First-principles data

Task: estimate the HSE06 hybrid DFT result for the Cl-As pair (Cl_C–As_Si) in 4H-silicon carbide [P63mc] (4H polytype, charge -1, spin 1/2, on the hexagonal site of C and the hexagonal site of Si, about C1 symmetry, nucleus: C with 4 Si at 1.88 to 1.89 Å, 4.42 Å from the atom with the most spin).
Answer: ¹³C hyperfine A-tensor eigenvalue closest to zero 23.6 MHz, principal ¹³C hyperfine coupling constant of intermediate magnitude 23.7 MHz, ¹³C hyperfine principal value A_zz (largest in magnitude) 27.4 MHz and core contribution to A_iso(¹³C) -0.66 MHz

Task: estimate the HSE06 hybrid DFT result for Be on C's site next to Mg on C's site in C [Fd-3m] (charge 0, spin 1, about C3v symmetry, nucleus: C with 4 C at 1.49 to 1.55 Å, 1.49 Å from the atom with the most spin, mean of 3 alike).
Answer: ¹³C hyperfine A-tensor eigenvalue closest to zero -6.87 MHz, principal ¹³C hyperfine coupling constant of intermediate magnitude -8.80 MHz, ¹³C hyperfine principal value A_zz (largest in magnitude) -9.31 MHz and core contribution to A_iso(¹³C) 0.66 MHz